Calculated properties

Q: What does DFT (r2SCAN) give for K4CdPd3O8 [C2/m]?
A: The energy separation ΔE to the next valence band is 0.29 eV.

Q: What does DFT (r2SCAN) give for cubic CsClO4?
A: The energy separation ΔE to the next valence band is 0.00 eV.

Task: estimate the DFT (r2SCAN) result for AcGaHfO5 [C2/c].
Answer: energy separation ΔE to the next valence band 0.00 eV

Q: What does DFT (r2SCAN) give for Rb3TlAc2O6 [C2/m]?
A: The energy separation ΔE to the next valence band is 0.00 eV.

Task: estimate the DFT (r2SCAN) result for Ho3Tm5N8 [R-3m].
Answer: energy separation ΔE to the next valence band 0.00 eV

Task: estimate the r2SCAN+rVV10 result for K2SeCl4 [I4/mmm].
Answer: energy separation ΔE to the next valence band 1.03 eV

Task: estimate the DFT (r2SCAN) result for LaTaO4 [P2/c].
Answer: energy separation ΔE to the next valence band 0.15 eV

Task: estimate the r2SCAN+rVV10 result for C16H12FeN8 [C2/c].
Answer: energy separation ΔE to the next valence band 0.00 eV

Q: What does r2SCAN+rVV10 give for C15H12N2O2S [P2_1]?
A: The energy separation ΔE to the next valence band is 0.00 eV.

Q: What does DFT (r2SCAN) give for Rb2BiSbO4 [C2]?
A: The energy separation ΔE to the next valence band is 0.93 eV.

Task: estimate the DFT (r2SCAN) result for KScS4 [P4/nbm].
Answer: energy separation ΔE to the next valence band 0.96 eV

Task: estimate the r2SCAN+rVV10 result for C4H16N2O10 [P-1].
Answer: energy separation ΔE to the next valence band 0.01 eV